DFT results

Fe at the In position in c-indium(III) oxide (0 charge state, spin-5/2, at the In site with 6 O neighbors at an average distance of 2.19 Å, near-C2 symmetry) was studied in r2SCAN on HSE06 geometries, where its net spin on all the Fe atoms equals 4.20 electrons, its net spin on all the In atoms equals 0.03 electrons and its net spin on all the O atoms equals 0.77 electrons.
Fe at the Si position in β-silicon nitride (net charge -2, S = 2 spin state, roughly Cs-symmetric) was studied in DD-PBE0 on HSE06 geometries, where its net spin on all the Fe atoms equals 3.58 electrons, its net spin on all the N atoms equals 0.33 electrons and its net spin on all the Si atoms equals 0.09 electrons.
Within DD-PBE0 on HSE06 geometries, Fe on Zr's site in monoclinic ZrO2 (space group P21/c) (charge +1, spin 5/2, about C1 symmetry) is found to have a net spin on all the Fe atoms of 3.59 electrons, a net spin on all the O atoms of 1.41 electrons and a net spin on all the Zr atoms of 0.00 electrons.
Fe at the Ga position complexed with a N vacancy in gallium(III) nitride (GaN) (net charge +2, S = 2 spin state, roughly Cs-symmetric) was studied in PBEsol on HSE06 geometries, where its net spin on all the Fe atoms equals 3.51 electrons, its net spin on all the Ga atoms equals -0.04 electrons and its net spin on all the N atoms equals 0.53 electrons.
Within hybrid DFT (HSE06), Fe at the Si position in alpha-quartz silicon dioxide (-2 charge state, S = 2, near-C2 symmetry) is found to have a net spin on all the Fe atoms of 3.70 electrons, a net spin on all the O atoms of 0.27 electrons and a net spin on all the Si atoms of 0.03 electrons.
Fe at the Si position in sinoite (disilicon dinitride oxide) (0 charge state, S = 2, near-C1 symmetry) was studied in PBEsol on HSE06 geometries, where its net spin on all the Fe atoms equals 3.08 electrons, its net spin on all the N atoms equals 0.59 electrons, its net spin on all the O atoms equals 0.21 electrons and its net spin on all the Si atoms equals 0.13 electrons.
Substitutional Ge complexed with a Fe interstitial in silicon (Si) (q = +1, S = 3/2, approximate Cs symmetry) was studied in DD-PBE0 on HSE06 geometries, where its net spin on all the Fe atoms equals 2.53 electrons, its net spin on all the Ge atoms equals -0.01 electrons and its net spin on all the Si atoms equals 0.48 electrons.
Within r2SCAN on HSE06 geometries, Fe on Ti's site in rutile TiO2 (space group P42/mnm) (charge +2, spin 2, about Cs symmetry) is found to have a net spin on all the Fe atoms of 2.33 electrons, a net spin on all the O atoms of 1.74 electrons and a net spin on all the Ti atoms of -0.07 electrons.
Interstitial Fe in monoclinic HfO2 (space group P21/c) (charge +3, spin 3/2, about Ci symmetry) was studied in hybrid DFT (HSE06), where its net spin on all the Fe atoms equals 2.79 electrons, its net spin on all the Hf atoms equals -0.01 electrons and its net spin on all the O atoms equals 0.21 electrons.
Within PBEsol on HSE06 geometries, a Fe interstitial in zincblende Si0.5Ge0.5 (an ordered alloy, charge 0, spin 1, about Td symmetry) is found to have a net spin on all the Fe atoms of 1.96 electrons, a net spin on all the Ge atoms of -0.09 electrons and a net spin on all the Si atoms of 0.14 electrons.
Within DD-PBE0 on HSE06 geometries, Fe at the Hf position in ordered Hf0.5Zr0.5O2 (space group Pc) (polar orthorhombic phase, Hf and Zr in alternate (001) planes, charge +2, spin 2, about C1 symmetry) (remark: a lower, rearranged state exists; the ground state is unsure) is found to have a net spin on all the Fe atoms of 2.66 electrons, a net spin on all the Hf atoms of 0.00 electrons, a net spin on all the O atoms of 1.34 electrons and a net spin on all the Zr atoms of 0.01 electrons.